{"formula": "Zr3SiO8", "sg": "I-42m", "case": "Cl on O's site, site 8i at 0.2 0.2 0.42", "xc": "r2SCAN with HSE06 band edges", "remark": "further charges may be stable", "full width at half maximum of the emission band at 300 K for hole capture at charge 0 [eV]": 0.60}